Relaxed structures from a DFT study of the aqueous cleavage of the Ge-O bond of GeCl(OH)2-OGeH3 (a cluster model of GeO2) by HF with H3O⁺; 3 further explicit waters, its parts already together

They can include metastable forms and fragments. Learned potentials proposed many of the starting structures.

The reactants' complex (1 Cl, 1 F, 2 Ge, 15 H and 7 O atoms, charge +1, singlet), relaxed in B3LYP-D4 in a continuum of water:
26
pbc="F F F"
O -0.644 -1.801 -0.542
Ge -0.444 -0.434 -1.65
O -1.928 0.538 -1.821
Cl 0.163 -1.299 -3.523
O 0.774 0.678 -1.039
Ge 0.982 2.495 -1.365
F -1.673 -0.706 1.782
O -2.655 1.196 0.749
O 0.761 -0.122 2.894
O 1.813 -2.841 0.257
O 2.242 -0.386 0.839
H -1.014 -1.504 0.323
H -2.652 0.071 -2.273
H -0.129 3.19 -0.573
H 2.389 2.753 -0.822
H 0.851 2.666 -2.882
H 0.748 0.777 3.261
H -2.513 1.064 -0.222
H 1.679 -0.247 1.695
H -3.617 1.229 0.883
H -0.15 -0.286 2.565
H -2.141 0.147 1.344
H 2.336 -3.196 -0.48
H 0.917 -2.667 -0.112
H 1.73 0.076 0.099
H 2.177 -1.39 0.616
